Q: What does GFN1-xTB (tight binding) give for a neutral Si monovacancy (V_Si) (site 2 of 8) in SnGe₂Si₄ (No. 160) (42-atom host supercell)?
A: The calculated gap between filled and empty levels is 0.000 eV.

Q: What does mTASK give for the (11-20) surface plane of NaRhS₂ (No. 164) (7.2 Å thick film)?
A: The ionization potential is 4.39 eV.

Q: What does HSE06 give for Rb₃NbSeSTe₂ (No. 8)?
A: The shear modulus (Hill average) is 5.10 GPa, the Young's modulus (Hill average) is 13.44 GPa, the energy of mixing from Rb3NbSe2Te2 and Rb3NbS2Te2 in the Fmm2 structure is -0.950 meV/atom, the Poisson's ratio (Hill average) is 0.316, the longitudinal speed of sound in a polycrystal is 2.275 km/s and the transverse speed of sound in a polycrystal is 1.179 km/s.

Task: estimate the vdW-DF-cx result for Fe substituting for Si in Ba3SiO5 (I4/mcm) (1 in 4) (remark: doubtful: it includes the strain energy of another functional's geometry).
Answer: substitution energy 5.61 eV

Q: What does HSE06 give for the (001) surface plane of Ba₂CuP₂O₈ (No. 12) (13.2 Å thick film) (remark: not the ground state)?
A: The largest spin moment on one atom is 0.768 μB.

Q: What does r2SCAN give for a neutral Au antisite on the Bi site (Au_Bi) in AuBiAs (No. 198) (pure-element reservoirs, 24-atom supercell)?
A: The defect formation energy is 0.86 eV.

Task: estimate the r2SCAN result for FeCoSn₄ (No. 97).
Answer: lattice constant a 6.568 Å and lattice constant c 5.307 Å

Task: estimate the HSE06 result for the (100) surface plane of Ca₃HfZr₂N₆ (No. 12) (21.1 Å thick film).
Answer: calculated smallest direct gap 1.444 eV